DFT results

tetragonal CuHgSe2 [I-42d, #122] by hybrid DFT (HSE06) → calculated VBM–CBM gap 0.0 eV
rhombohedral BiInTe2 [R-3m, #166] by hybrid DFT (HSE06) (remark: without spin-orbit coupling) → calculated VBM–CBM gap 0.0 eV
rhombohedral InAsTe3 [R3m, #160] by hybrid DFT (HSE06) → calculated VBM–CBM gap 0.1 eV
tetragonal La2O [P4/mmm, #123] by DFT (r2SCAN) → calculated VBM–CBM gap 0.0 eV
tetragonal TlCu4S3 [P4/mmm, #123] by DFT (r2SCAN) → calculated VBM–CBM gap 0.0 eV
monoclinic CuCdGaS3 [Cm, #8] by r2SCAN+rVV10 → calculated VBM–CBM gap 0.6 eV
CuGa3P2Se2 [C2] by hybrid DFT (HSE06) → calculated VBM–CBM gap 1.6 eV
hexagonal LaIr3Ge2 [P6/mmm, #191] by DFT (r2SCAN) → calculated VBM–CBM gap 0.0 eV